Simulation summary

## titanium disilicide (No. 63), hydrogen interstitial (H(i)), other low-energy H position, 2 Si + 3 Ti coordination, distance to nearest ideal Si site 1.77 Å
RPBE on rescaled r²SCAN geometries results
remark: not checked against measurements
relative energy (above r2SCAN's most stable site, which has H next to 2 Si and 2 Ti; without zero-point energy): 0.09 eV

## Mo3Si (Pm-3n), interstitial H, another low site, H next to 1 Si and 3 Mo, 1.63 Å from the nearest ideal Si site
PBEsol on rescaled r²SCAN geometries results
remark: not checked against measurements
relative energy (above r2SCAN's most stable site, which has H next to 4 Mo; without zero-point energy): 0.19 eV

## nickel monosilicide (No. 62), fluorine interstitial (F(i)), another low site, F takes a site of Si and pushes that atom out, F next to 1 Si and 2 Ni, host Si displaced off the lattice sites, 0.64 Å from the nearest ideal Si site
RPBE on rescaled r²SCAN geometries results
remark: not checked against measurements
relative energy (above r2SCAN's most stable site, which has F next to 1 Si and 2 Ni, host Si displaced off the lattice sites; without zero-point energy): 0.15 eV

## tantalum nitride (No. 187), carbon interstitial (C(i)), another low-lying site, C displaces N and occupies its site, adjacent to 6 Ta (host N off the lattice sites), 0.03 Å from the nearest ideal N site
RPBE on rescaled r²SCAN geometries results
remark: not checked against measurements
relative energy (above r2SCAN's most stable site, which has C next to 1 N, host N displaced off the lattice sites; without zero-point energy): -0.03 eV

## purple plague (No. 225), hydrogen interstitial (H(i)), alternative low-energy interstitial position, H with 1 Au and 2 Al neighbours, 1.56 Å from the nearest Al site of the perfect lattice
RPBE on rescaled r²SCAN geometries results
remark: not checked against measurements
relative energy (above r2SCAN's most stable site, which has H next to 1 Au and 2 Al; without zero-point energy): 0.00 eV